Q: What does DFT (PBEsol) give for LaAu4ZnIn (space group #119)?
A: The lowest optical phonon at the zone centre (negative if imaginary) is 19.97 cm⁻¹, the resistivity from phonons at 300 K (in the basal plane) is 22.11 μΩ cm, the resistivity from phonons at 300 K (along c) is 26.28 μΩ cm, the electron-phonon coupling constant λ is 0.460 and the electrons' mean free path at 300 K is 6.883 nm.

Q: What does Stillinger-Weber (force field) give for Hg2Zn3S2Te3 (space group #160)?
A: The lowest optical phonon at the zone centre (negative if imaginary) is 29.63 cm⁻¹.

Task: estimate the DFT (r2SCAN) result for Ga3AlP2Sb2 (space group #160) (+2.4% strain along the [11-20] axis, no transverse cell relaxation).
Answer: lowest optical phonon at the zone centre (negative if imaginary) 43.86 cm⁻¹

Task: estimate the DFT (PBEsol) result for SrPb3S4 (space group R-3m).
Answer: lowest optical phonon at the zone centre (negative if imaginary) 37.56 cm⁻¹